Within ωB97M-V//r2SCAN+rVV10, the reaction O-WF5* + H2O → O-WF4(OH)* + HF (co-reactant's ligand exchange; following O-H* + WF6 → O-WF5* + HF; the grafted W is bonded to one O of the surface) on α-cristobalite SiO2(101) terminated by 4.9 non-geminal single silanol groups per nm² (1.63 nm² simulation cell) (remark: r2SCAN+rVV10 missed its lab check on barriers) is found to have an activation barrier (from the adsorbed state) of 0.86 eV, a transition-state energy (relative to the separated reactants) of 0.19 eV, a reverse barrier (from the adsorbed products) of 0.01 eV and an overall barrier (largest rise from any state to a later one, desorption included) of 0.86 eV.
The reaction Si(nPr)(OMe)3 → Si(nPr)(OMe)2* + OMe* (opening one of the surface's Si-Si bonds; Si(nPr)(OMe)3 = trimethoxy(propyl)silane) on Si(100)-(2×1) with two H per dimer, one on each dimer atom (1.18 nm² periodic slab model) was studied in optB88-vdW//r2SCAN+rVV10 (remark: r2SCAN+rVV10 missed its lab check on barriers), where its activation barrier (from the adsorbed state) equals 1.61 eV and its transition-state energy (relative to the separated reactants) equals 0.90 eV.